DFT results

formula, theory, shortest adsorbate-surface Si-Si bond length [Å], minimum adsorbate–surface Si–Ni distance [Å]
atomic Si adsorbed on Ni/Si-terminated NiSi(111), rev-vdW-DF2, 2.36, 2.54